Computed values

Task: estimate the r2SCAN+rVV10 result for BCl3/a-Si3N4 (4.3 F nm⁻², 4.3 NH nm⁻²) (molecular adsorption, coverage 0.86 nm⁻²) (remark: one small patch, and a learned potential made the glass; the surface is metastable, as it has a lower form).
Answer: minimum B-N distance between adsorbate B and surface N 1.58 angstrom, length of the shortest N-H···Cl H-bond, measured from the surface H atom to the acceptor 2.44 angstrom and largest change in B-Cl bond length on adsorption 0.125 angstrom